DFT results

SnCuO₂ in No. 99, isolated sheet, 1 ML / LDA (remark: doubtful) / work function 5.40 eV
MoReSe2S2, sheet / PBEsol / work function 4.34 eV
(100)-oriented W₂MoGe₂Si₄ surface in No. 42, film 9.2 angstroms in thickness / rev-vdW-DF2 / work function 4.63 eV
O1-CoO₂, isolated sheet, 3-layer stack / r²SCAN+D3(BJ) / work function 8.08 eV
SnTiSe₄, indium atom occupying a tin lattice site in a sheet, dopant: In, 25% / PBE / work function 5.74 eV
(0001)-oriented Co₃Ir surface in No. 194, film 8.2 angstroms in thickness / r²SCAN+rVV10 / work function 5.17 eV
VZn3 in Pm-3m, (111) surface, 6.5 Å film / AM05 / work function 3.67 eV
(110)-oriented HfTiGe₂Si₂ surface in No. 22, film 4.3 angstroms in thickness / PBEsol / work function 4.48 eV
(100)-oriented Li₂Sn₅ surface in No. 127, film 5.1 angstroms in thickness / PBEsol / work function 3.80 eV
(001)-oriented Pd₂TeS₃ surface in No. 4, film 6.2 angstroms in thickness / r2SCAN (remark: doubtful: the cells may differ in a second way, such as a distortion that only some of them made, so their differences needn't come from the stated change) / work function 5.13 eV
(110)-oriented Li₂AuGa surface in No. 216, film 10.9 angstroms in thickness / PBE+rVV10L / work function 3.95 eV
Mn3Ir, (0001) film, about 8 Å thick / PBE / work function 4.96 eV